Computed values

According to PBEsol, elemental bismuth (Pnma) (started as P21/m) has a density of 10.46 g/cm³, a mean distance to the nearest neighbour of 3.213 Å, a lattice constant a of 6.371 Å, a lattice constant b of 4.598 Å, a lattice constant c of 4.531 Å and a shortest distance from Bi to another atom of 3.213 Å. When Bi (rhombohedral, R-3m) is measured, the density is 9.8 g/cm³ (298 K).
At the r2SCAN level, Sr3NiAs2O9 (P-3m1) shows a density of 5.987 g/cm³, a mean distance to the nearest neighbour of 2.016 Å, a lattice constant a of 5.431 Å, a lattice constant c of 6.682 Å and a mean distance from the As site to its 6 nearest neighbours of 1.869 Å.
At the r2SCAN+rVV10 level, Sn₂GeTe₆ (R3̄) shows a density of 6.702 g/cm³, a mean distance to the nearest neighbour of 2.950 Å, a lattice constant a of 7.380 Å, a lattice constant c of 16.95 Å and a mean distance from the Te site to its 3 nearest neighbours of 2.989 Å.
At the PBEsol level, Ac₂CaO₄ (I4/mmm) shows a density of 7.946 g/cm³, a mean distance to the nearest neighbour of 2.231 Å, a lattice constant a of 4.272 Å, a lattice constant c of 12.79 Å and a mean distance from the Ca site to its 4 nearest neighbours of 2.136 Å.
At the PBEsol level, Ni₃IrV₃Si₅ (R3m) shows a density of 6.630 g/cm³, a mean distance to the nearest neighbour of 2.328 Å, a lattice constant a of 3.811 Å, a lattice constant c of 39.52 Å and a mean distance from the Ir site to its 8 nearest neighbours of 2.458 Å.
According to r2SCAN, In₂Zr₆N (P4/mmm) has a density of 7.239 g/cm³, a mean distance to the nearest neighbour of 2.663 Å, a lattice constant a of 4.493 Å, a lattice constant c of 8.991 Å and a mean distance from the Zr site to its first shell of neighbours of 2.982 Å.
At the r2SCAN level, CrTiHf₂N₄ (P2/m) shows a density of 10.21 g/cm³ and a mean distance to the nearest neighbour of 2.166 Å.
According to PBEsol, Ag₆Au₂V (C2/m) (remark: not the ground state) has a density of 12.20 g/cm³, a mean distance to the nearest neighbour of 2.806 Å, a lattice constant a of 12.41 Å, a lattice constant b of 4.019 Å, a lattice constant c of 6.307 Å and a β of the conventional cell of 109.2 °.
According to r2SCAN, Pd₆TiY (Pmm2) has a density of 9.977 g/cm³, a mean distance to the nearest neighbour of 2.759 Å, a lattice constant a of 4.500 Å, a lattice constant b of 5.742 Å, a lattice constant c of 4.994 Å and a mean distance from the Pd site to its 12 nearest neighbours of 2.836 Å.
At the r2SCAN level, RuMg₂Ca (Cmcm) shows a density of 3.568 g/cm³, a mean distance to the nearest neighbour of 2.782 Å, a lattice constant a of 4.254 Å, a lattice constant b of 10.30 Å, a lattice constant c of 8.060 Å and a mean distance from the Ru site to its 9 nearest neighbours of 2.819 Å.
According to r2SCAN, Hf₂FeSi₂ (Immm) has a density of 10.16 g/cm³, a mean distance to the nearest neighbour of 2.459 Å, a lattice constant a of 3.702 Å, a lattice constant b of 5.106 Å, a lattice constant c of 8.105 Å and a mean distance from the Hf site to its 15 nearest neighbours of 2.998 Å.
According to r2SCAN, Zn₅Pd₂Ba (Immm) has a density of 7.239 g/cm³, a mean distance to the nearest neighbour of 2.632 Å, a lattice constant a of 4.146 Å, a lattice constant b of 7.358 Å, a lattice constant c of 10.18 Å and a mean distance from the Zn site to its first shell of neighbours of 2.815 Å.
At the r2SCAN level, RhMn₃Nb₂ (P6₃/mmc) shows a density of 9.303 g/cm³, a mean distance to the nearest neighbour of 2.470 Å, a lattice constant a of 4.746 Å, a lattice constant c of 8.301 Å and a mean distance from the Rh site to its 12 nearest neighbours of 2.669 Å.
At the r2SCAN level, RuFeSr₃O₈ (R3m) (remark: doubtful) shows a density of 4.921 g/cm³, a mean distance to the nearest neighbour of 1.931 Å, a lattice constant a of 5.547 Å, a lattice constant c of 20.82 Å and a mean distance from the Sr site to its first shell of neighbours of 2.705 Å.
At the PBEsol level, PdIr₃Mn (Imm2) (remark: not the ground state) shows a density of 18.05 g/cm³, a mean distance to the nearest neighbour of 2.617 Å, a lattice constant a of 2.683 Å, a lattice constant b of 3.742 Å, a lattice constant c of 13.52 Å and a mean distance from the Ir site to its 12 nearest neighbours of 2.679 Å.
At the r2SCAN level, MgIn₄S₃ (P2/c) shows a density of 4.914 g/cm³, a mean distance to the nearest neighbour of 2.747 Å, a lattice constant a of 6.899 Å, a lattice constant b of 9.061 Å, a lattice constant c of 6.706 Å and a β of the conventional cell of 110.8 °.